Simulation summary

We ran PET-OMat-S (machine-learned potential) on Rb$_{2}$Na$_{2}$STe [#99] and found that its lowest optical phonon at the zone centre (negative if imaginary) is 46.55 cm⁻¹.
We ran DFT-PBEsol on YNi2Si2 [I4/mmm] (-1% biaxial strain in the (110) plane) and found that its lowest optical phonon at the zone centre (negative if imaginary) is 130.4 cm⁻¹.
We ran DFT-r2SCAN on Ag$_{2}$AsGaO$_{4}$ [#164] and found that its lowest optical phonon at the zone centre (negative if imaginary) is -178.8 cm⁻¹.
We ran vdW-DF3-opt2 on rhombohedral Sb [R-3m] and found that its lowest optical phonon at the zone centre (negative if imaginary) is 103.0 cm⁻¹.
We ran DFT-PBEsol on K$_{4}$AuBr$_{2}$Cl [#10] and found that its lowest optical phonon at the zone centre (negative if imaginary) is 34.12 cm⁻¹, its mean electronic relative permittivity is 2.883 and its long-wavelength refractive index (mean over directions) is 1.698.
When ZrTe$_{2}$ [#166] (+1% biaxial strain in the (0001) plane) is calculated with DFT (LDA), the lowest optical phonon at the zone centre (negative if imaginary) is 99.00 cm⁻¹.
When K$_{3}$TaS$_{2}$Se$_{2}$ [#42] is calculated with PET-OMAD-S (machine-learned potential), the lowest optical phonon at the zone centre (negative if imaginary) is 51.52 cm⁻¹.
When PtSn$_{3}$S$_{7}$Se [#160] is calculated with PET-OMat-S (machine-learned potential), the lowest optical phonon at the zone centre (negative if imaginary) is 62.38 cm⁻¹, the mean lattice thermal conductivity at 300 K is 6.903 W/(m K), the lattice thermal conductivity across the c axis at 300 K is 5.744 W/(m K), the lattice thermal conductivity along the c axis at 300 K is 9.223 W/(m K) and the mean lattice thermal conductivity at 300 K with a single isotope of each element is 7.014 W/(m K).